Simulation summary

crystal & symmetry & system & functional & result \\
\hline
tetragonal TcOsO6 & P4/mmm, #123 & - & GGA-PBEsol & DOS near EF (about ±0.2 eV) 0.286 states/eV per atom \\
rhombohedral SnGe7 & R3, #146 & (0001) in-plane biaxial strain of +3.6%, no out-of-plane cell relaxation & GGA-PBE & DOS near EF (about ±0.2 eV) 0.291 states/eV per atom; E(ε) − E(0) 20.70 meV/atom; avg. in-plane stress (+ = tension) 3.696 GPa \\
LiNiGa2 & Fm-3m & - & GGA-PBEsol & DOS near EF (about ±0.2 eV) 0.242 states/eV per atom; Fermi-surface average of vF 9.721 10⁵ m/s \\
trigonal TaWS2Se2 & P3m1, #156 & with the lattice vectors of WReS2Se2 & PBE+D3(BJ) & DOS near EF (about ±0.2 eV) 0.464 states/eV per atom \\